Simulation summary

compound & symmetry & system & theory & theoretical E_gap [eV] & observed \\
\hline
orthorhombic Ga5 Mn1 Sc6 & Immm & (001) surface, slab thickness = 13.9 Å & HISS & 0.00 & - \\
Mg2Y3Au3In & Amm2 & (010) surface, 6.5 Å film & TASK & 0.00 & - \\
orthorhombic S2 Te1 Y2 & Immm & - & r²SCAN & 2.23 & - \\
orthorhombic Al6 Co1 Ga2 & Immm & (001) surface, slab thickness = 6.2 Å & HSE06 & 0.00 & - \\
trigonal Au3 Cu1 Ni2 Sn6 & P-31m & - & r²SCAN & 0.00 & - \\
MgSiO3 post-perovskite & Cmcm & (110) surface, 5.2 Å film & r²SCAN & 4.33 & bulk MgSiO3 (enstatite, Pbca): band gap 8.8 eV (300 K, normal-incidence specular reflectance) \\
hexagonal In1 Pd3 & P63/mmc & (0001) surface, slab thickness = 9.1 Å & PBEsol & 0.00 & - \\
Ag1 Au1 Sc1 Y1 & - & (110)-oriented film, about 10 Å thick, with copper in place of the outermost silver & HSE06 & 0.00 & - \\
Pd3Te2 & Ibam & (010) surface, 10.9 Å film & HSE06 & 0.00 & - \\
Ta2TiPt2Se10 & Cm & - & HSE06+D3(BJ) & 0.00 & - \\
triclinic Al1 As3 Ga4 In1 N3 & P1 & - & r2SCANh & 0.69 & - \\
Hf2N & P-3m1 & (10-10) surface, 11.1 Å film & HSE06 & 0.00 & - \\